Calculations on K3Y2ScS6 in C2/m (at 600 K) with r²SCAN+rVV10 yield a frequency at 50% cumulative lattice thermal conductivity for 100 nm grains of 71 cm⁻¹ and a frequency at 90% cumulative lattice thermal conductivity for 100 nm grains of 156 cm⁻¹.
With r²SCAN+U, we obtain for MnCoTeO₆ in P4₂nm (for T = 300 K) a frequency at 50% cumulative lattice thermal conductivity for 100 nm grains of 121 cm⁻¹ and a frequency at 90% cumulative lattice thermal conductivity for 100 nm grains of 244 cm⁻¹.
With r²SCAN+U, we obtain for Fe₂Sr₃O₄Cl₂ in I4/mmm (for T = 300 K) a frequency at 50% cumulative lattice thermal conductivity for 100 nm grains of 101 cm⁻¹ and a frequency at 90% cumulative lattice thermal conductivity for 100 nm grains of 316 cm⁻¹.
With r²SCAN, we obtain for Sn₂CaF₆ in C2/c (for T = 300 K) a frequency at 50% cumulative lattice thermal conductivity for 100 nm grains of 41 cm⁻¹ and a frequency at 90% cumulative lattice thermal conductivity for 100 nm grains of 179 cm⁻¹.
With r²SCAN+U, we obtain for Sr(VO)2(PO4)2 in Fdd2 (at 600 K) a frequency at 50% cumulative lattice thermal conductivity for 100 nm grains of 79 cm⁻¹ and a frequency at 90% cumulative lattice thermal conductivity for 100 nm grains of 832 cm⁻¹.
With r²SCAN+rVV10, we obtain for Y₄CaSrS₈ in R3m (for T = 300 K) a frequency at 50% cumulative lattice thermal conductivity for 100 nm grains of 52 cm⁻¹ and a frequency at 90% cumulative lattice thermal conductivity for 100 nm grains of 147 cm⁻¹.
Calculations on BeZn₃Se₄ in P4̄3m (for T = 300 K) with r²SCAN yield a frequency at 50% cumulative lattice thermal conductivity for 100 nm grains of 64 cm⁻¹ and a frequency at 90% cumulative lattice thermal conductivity for 100 nm grains of 137 cm⁻¹.
With r²SCAN+U, we obtain for FeScIrO6 in P-31c (at 300 K) a frequency at 50% cumulative lattice thermal conductivity for 100 nm grains of 81 cm⁻¹ and a frequency at 90% cumulative lattice thermal conductivity for 100 nm grains of 265 cm⁻¹.